Computed values

When a Ge dangling bond (backed by two O and one Ge) with added NH2 near the interface of GeO2 on Ge(001) (model 2) (1.2 Å into the amorphous GeO2 from interface 1) is calculated with r²SCAN (remark: one site in one model; its depth differs with its charge; this method missed its lab check), the N–H bond length in charge state 0 is 1.017 angstrom, the harmonic wavenumber of the N-H stretching vibration for charge state 0 is 3485 cm-1, the fundamental N-H stretch frequency (anharmonic), charge state 0 is 3335 cm-1, the harmonic ν(N-D) at q = 0 is 2547 cm-1 and the anharmonic N-D stretching frequency, charge state 0 is 2466 cm-1.
We ran r²SCAN on a Ga vacancy with added 2 H near the interface of SiO2 on the polar faces of GaN (3.3 Å into the GaN from interface 1, the Ga face, (0001), of GaN against SiO2) (remark: one site in one model; this method missed its lab check) and found that its N–H bond length in charge state -1 is 1.024 angstrom, its harmonic wavenumber of the N-H stretching vibration for charge state -1 is 3368 cm-1, its fundamental N-H stretch frequency (anharmonic), charge state -1 is 3196 cm-1, its harmonic ν(N-D) at q = -1 is 2461 cm-1 and its anharmonic N-D stretching frequency, charge state -1 is 2369 cm-1.